CaRu2P2 (space group I4/mmm)
functional: r2SCAN
density: 6.25 g/cm³
energy above competing phases: -160 meV/atom
cohesive energy: 5.32 eV/atom
states at Fermi level: 0.25 per eV per atom